First-principles data

gas-phase oxidative addition of SiH2Cl2 to IrH(PF3)3 to form IrH(SiH2Cl)Cl(PF3)3 by ωB97X-D3(BJ) -> Hirshfeld stockholder charge of the first reactant's iridium atom -0.23 e, bond distance d(Si–Cl) (reactant 2, reacting bond) 2.04 angstrom, Mayer bond index for the Si-Cl bond that reacts in the second reactant 1.18, silicon partial charge in reactant 2 (Hirshfeld scheme) 0.35 e
gas-phase oxidative addition Ir(MeCp) + SiHCl3 → IrH(SiCl3)(MeCp) by ωB97X-D3(BJ) -> Hirshfeld stockholder charge of the first reactant's iridium atom 0.03 e, bond distance d(Si–H) (reactant 2, reacting bond) 1.47 angstrom, Mayer bond index for the Si-H bond that reacts in the second reactant 0.94, silicon partial charge in reactant 2 (Hirshfeld scheme) 0.35 e